| Crystal | Symmetry | Theory | Calculated band gap [eV] |
|---|---|---|---|
| Fe3O24P6TeV2 | P1 | DFT-HSE06 | 0.7 |
| As2CaO8Zr | C2/m | DFT-HSE06 | 5.0 |